Crystal & Case & Functional & Remark & pre-modification mean Bader charge of surface Al that becomes bonded to 1 added Br [e] & Mean Bader charge of surface Al bonded to 1 added Br, after modification [e] & Mean interatomic distance, prior to modification, along the Al–O back bonds that stay intact, for surface Al binding 1 added Br [angstrom] & Mean Al–O back-bond length after modification, intact back bonds of surface Al bonded to 1 added Br [angstrom] \\
\hline
initially bare (1$\bar{1}$02) surface of α-Al$_2$O$_3$ after O → 2 Br exchange at 4.1 O sites per nm² & 1.22 nm² supercell & r2SCAN+rVV10 & a rebuilt layer, which a real surface needn't reach & 2.58 & 2.56 & 1.896 & 1.878 \\